Computed values

Calculations on monoclinic Al4Ga4ON7 (space group No. 8) (near configuration) with SCAN+rVV10 (remark: doubtful: it includes the strain energy of another functional's geometry) yield an interaction energy of the pair (negative for attraction) of 0.381 eV.
With HSE06, we obtain for monoclinic PbMg7Ge4 (space group No. 8) (widely separated impurity pair) (remark: doubtful: it includes the strain energy of another functional's geometry) an interaction energy of the pair (negative for attraction) of -0.866 eV.
Calculations on AuSi7C8 (space group Cm) (close pair) with N12 yield an interaction energy of the pair (negative for attraction) of -1.434 eV.
With PET-OMat-S (machine-learned potential), we obtain for triclinic Cu2Pd4AlMg9 (space group No. 1) (widely separated impurity pair) an interaction energy of the pair (negative for attraction) of 0.069 eV.